Q: What does r2SCAN+rVV10 give for a surface Si atom (bonded to 3 C, and to O of the adsorbate; 0.5 Å below the adsorbate-free surface's top heavy atom) beside adsorbed atomic O on (000-1) face of SiC (4H polytype) in which every outermost carbon atom carries one hydrogen atom (adsorbed at an areal density of 1.02/nm²) (remark: at best metastable, as a reacted form is lower; a bond of the surface opens)?
A: The shortest bond length Si-C is 1.84 Å, the longest bond length Si-C is 1.92 Å and the bond length Si-O (to the adsorbate) is 1.65 Å.